Simulation summary

r2SCAN+U run on SrNiIrO6 in P312 finished: formation energy = -1.40 eV/atom
r2SCAN meta-GGA run on HfCuGa2 in Cmcm finished: minimum Cu–Ga interatomic distance = 2.51 Å, minimum Hf–Ga interatomic distance = 2.81 Å
r2SCAN meta-GGA run on S3Se2SiY6 in C2/m finished: plasma energy = 4.16 eV, rms band velocity at the Fermi level = 6.48 ×10⁵ m/s, ρ_0λ product = 19.5 ×10⁻¹⁶ Ω m², ħω_p,min = 3.89 eV, maximum plasma frequency = 4.55 eV, ρ × λ (best axis) = 16.9 ×10⁻¹⁶ Ω m²
r2SCAN meta-GGA run on FeIr3 in Imm2 finished: Fe-projected spin moment magnitude from a calculation with spin-orbit coupling = 3.25 μB
r2SCAN meta-GGA run on AuCu2Rh in P4/mmm finished: ε′(633 nm) = -9.7, imaginary part of the dielectric function at 633 nm = 25
r2SCAN meta-GGA run on B4NiTm in Pbam finished: 11 component of the elastic stiffness tensor in Voigt notation = 494 GPa, 12 component of the elastic stiffness tensor in Voigt notation = 117 GPa, 13 component of the elastic stiffness tensor in Voigt notation = 80.5 GPa, 22 component of the elastic stiffness tensor in Voigt notation = 502 GPa, 23 component of the elastic stiffness tensor in Voigt notation = 84.9 GPa, 33 component of the elastic stiffness tensor in Voigt notation = 370 GPa
r2SCAN meta-GGA run on antiperovskite AlCSc3 finished: L* (CIELAB colour) = 74, a* coordinate in CIELAB color space = -1, yellowness (b*) = -13, CIELAB chroma C* = 13
r2SCAN+rVV10 run on TlAuPuSe3 in Cmcm finished: 5f orbital population per Pu atom (occupied states) = 5.2, centre of gravity of the occupied Pu 5f states with respect to the top of the valence band = -1.47 eV, 4p orbital population per Se atom (occupied states) = 4.4, centre of gravity of the occupied Se 4p states with respect to the top of the valence band = -2.60 eV
r2SCAN+U run on PuCm2O6 in P-3m1 finished: local magnetic moment on Pu = 3.02 μB, Cm magnetic moment = 6.11 μB
r2SCAN meta-GGA run on L12-ordered CoPt3 finished: logarithmic volume derivative of the magnetic moment = 0.48, bulk modulus −V(∂P/∂V) = 243 GPa
r2SCAN+rVV10 run on PtTe12V5 in Cm finished: net μ_spin (SOC) = 7.45 μB per formula unit
r2SCAN meta-GGA run on CaPdSn4 in P2_1/m finished: Fermi-level density of states = 0.43 per eV per atom
r2SCAN meta-GGA run on B8Ru6Ta7 in P6/m finished: Fermi-level density of states = 0.43 per eV per atom
r2SCAN+rVV10 run on C14H18O6 in P-1 finished: bulk modulus divided by modulus of rigidity = 2.25, speed of sound (longitudinal) = 4.58 km s⁻¹, v_t = 2.42 km s⁻¹, average acoustic velocity = 2.71 km s⁻¹, Debye temperature (Θ_D) = 400 K, minimum phonon thermal conductivity = 1.3 W/mK
r2SCAN+rVV10 run on Rb5AuAs2 in P63/mmc finished: average Bader volume per Rb atom = 32.1 Å3, average Bader volume per Au atom = 36.1 Å3, average Bader volume per As atom = 49.8 Å3
r2SCAN meta-GGA run on EuIO2Sb in Cmcm finished: local magnetic moment on Eu = 6.75 μB
r2SCAN meta-GGA run on Cu4Ge3SiSr2 in P-4m2 finished: average Bader volume per Sr atom = 17.6 Å3, average Bader volume per Cu atom = 15.8 Å3, average Bader volume per Ge atom = 21.1 Å3, average Bader volume per Si atom = 19.2 Å3
r2SCAN meta-GGA run on AgPd4Pt4 in I4/mmm finished: R(450 nm) = 68 %, R(550 nm) = 72 %, R(633 nm) = 75 %, R(650 nm) = 76 %
r2SCAN + SOC run on Br7Mg2Rb2Tl in I4/mmm finished: r2SCAN E_g w/ SOC = 3.99 eV
r2SCAN+rVV10 run on AuCs2Pd2 in R-3m finished: ħω_p (intraband, unscreened) = 3.75 eV, lowest bare plasma energy over all polarisations = 1.48 eV, first (lowest) plasmon energy = 3.90 eV, transparency bandwidth above the plasmon resonance = 0.00 eV, localized surface plasmon resonance quality factor −ε_1/ε_2 at 633 nm = 0.33, solar absorptance α_s (opaque) = 55 %
r2SCAN meta-GGA run on IrRhSi4Y2 in Amm2 finished: principal EFG component V_zz at the Rh site = 1.45 ×10²¹ V/m², rhodium electric field gradient (EFG) asymmetry parameter = 0.63
r2SCAN+rVV10 run on (H3O)BF4 in P-1 finished: formation energy = -2.17 eV/atom
r2SCAN meta-GGA run on CaInPtSn in Cmc2_1 finished: imaginary dielectric function ε_2 (interband only) at 0.5 eV = 39, imaginary dielectric function ε_2 (interband only) at 0.75 eV = 31, imaginary dielectric function ε_2 (interband only) at 1 eV = 27, imaginary dielectric function ε_2 (interband only) at 1.25 eV = 23, imaginary dielectric function ε_2 (interband only) at 1.5 eV = 19, imaginary dielectric function ε_2 (interband only) at 2 eV = 17
r2SCAN meta-GGA run on NiPd2Sb4 in C2/m finished: volume-specific absorption cross-section σ_abs/V of a small sphere in H₂O (400–700 nm) = 13 μm²/μm³, volume-specific absorption cross-section σ_abs/V of a small sphere in H₂O (700–1350 nm) = 4.0 μm²/μm³